First-principles data

Formula; Space group; observed; Functional; Calculated bandgap [eV]
MoSi2N4; R3m; MoSi2N4 (P-6m2): band gap = 1.94 eV (film, 2D layer grown by CVD); HSE06; 2.54
LiCaAs; P4/nmm; -; HSE06; 1.68